Calculated properties

Within MACE-MPA-0 (machine-learned potential), MnPt2 (No. 62) is found to have a mean atomic volume of 15.2 Å^3/atom.